Computed values

Within vdW-DF-C09, AlGaPSb [Pm] is found to have an energy of mixing from Ga2PSb and Al2PSb in the Pmn21 structure of 3.215 meV/atom.
Within SCAN, AlGa3P2Sb2 [Pm] (remark: doubtful: it includes the strain energy of another functional's geometry) is found to have an energy of mixing from Ga2PSb and Al2PSb in the Pmn21 structure of -16.68 meV/atom.